Task: estimate the SevenNet-0 (machine-learned potential) result for Re8Ge [I4/mmm].
Answer: formation energy 0.1 eV per atom

Q: What does PET-OMat-S (machine-learned potential) give for Zn4FePt5 [P4/mmm]?
A: The formation energy is -0.5 eV per atom.

Q: What does DFT-r2SCAN give for Ga2SbAs [P-6m2]?
A: The formation energy is 0.0 eV per atom.

Task: estimate the rev-vdW-DF2 result for WZnSe4 [C2/c].
Answer: formation energy -0.2 eV per atom

Q: What does r2SCAN+rVV10 give for Fe2Ti2Zr2As3 [P1] (remark: doubtful: it includes the strain energy of another functional's geometry)?
A: The formation energy is -0.7 eV per atom.

Q: What does PET-OMAD-S (machine-learned potential) give for Ag2Ba [P6/mmm]?
A: The formation energy is -0.2 eV per atom.

Task: estimate the PET-OMat-S+D3(BJ) (machine-learned potential) result for WFeCl7 [P1].
Answer: formation energy -1.1 eV per atom

Q: What does DFT-PBEsol give for Bi5Sb3O14 [P-1]?
A: The formation energy is -1.3 eV per atom.

Task: estimate the rev-vdW-DF2 result for ScSeCl7 [P1].
Answer: formation energy -1.2 eV per atom

Task: estimate the DFT (LDA) result for Cs3AsO2S2 [Imm2] (remark: doubtful: it includes the strain energy of another functional's geometry).
Answer: formation energy -1.4 eV per atom

Q: What does MACE-MPA-0 (machine-learned potential) give for GaCu2Mg [I-4m2]?
A: The formation energy is -0.1 eV per atom.

Task: estimate the DFT (LDA) result for NiNbTa [Fmmm] (remark: doubtful: it includes the strain energy of another functional's geometry).
Answer: formation energy -0.2 eV per atom

Q: What does vdW-DF2 give for Hf4Se5S3 [Pm]?
A: The formation energy is -1.5 eV per atom.

Q: What does DFT-r2SCAN give for Cu2ZnSnSTe3 [Cm]?
A: The formation energy is -0.3 eV per atom.

Q: What does WC give for AlGa2As2Sb [P3m1]?
A: The formation energy is -0.2 eV per atom.

Q: What does r2SCAN+rVV10 give for Ti4PbZnN2 [P-6m2]?
A: The formation energy is -1.1 eV per atom.